Computed values

| Crystal | Method | Hirshfeld charge on the Mo in the product [e] | Hirshfeld charge on the Si in the product [e] |
|---|---|---|---|
| gas-phase insertion MoCp2Cl2 + SiF2 → Mo(SiClF2)Cp2Cl | ωB97X-D3(BJ) | 0.39 | 0.29 |